Crystal & Space group & System & Functional & Remark & Result \\
\hline
the reaction NH3* + Cl* → NH2* + HCl* on Ni/Si-terminated NiSi(010) (axes b < a < c) & - & - & harmonic transition-state theory on optB88-vdW//rev-vdW-DF2 & the same calculation in rev-vdW-DF2 missed its lab check on barriers; a lower minimum lies just before the saddle & log10 of the forward rate constant in site⁻¹ s⁻¹ at 200 °C and unit coverages 1.9; log10 of the forward rate constant in site⁻¹ s⁻¹ at 300 °C and unit coverages 4.2; log10 of the forward rate constant in site⁻¹ s⁻¹ at 400 °C and unit coverages 5.8 \\
CO2(ads) → CO(ads) + O(ads) on Al-terminated Al3Ti(110) & - & - & rev-vdW-DF2 & not checked against measurements & ΔrE for separately adsorbed species -1.52 eV \\
Ge(110) with adsorbed H covering the rest of the surface & - & band of the Ge-H stretch of GeH bonded to three Ge (2 modes per cell) at the reacting site after the step AsH3(g) → AsH2* + H* (at two bonded surface atoms (bare Ge and bare Ge)), slab model with a cell area of 1.4 nm² & DFT-PBEsol & not checked against measurements; the product may have lower forms & IR intensity per cell with the field normal to the surface 20 km/mol \\
ordered Hf0.5Zr0.5O2 & #7 & N_O defect, polar orthorhombic phase, Hf and Zr in alternate (001) planes, charge +2, spin 1/2, on the O site with 2 Hf and 1 Zr at a mean 2.11 Å, about C1 symmetry, nucleus: Zr with 6 O at 2.05 to 2.23 Å and 1 N at 2.22 Å, 2.22 Å from the atom with the most spin & r²SCAN on HSE06 geometries & - & e²qQ/h (⁹¹Zr) 24.4 MHz; spin-up minus spin-down electron count in the atom's Voronoi cell -0.010 electrons \\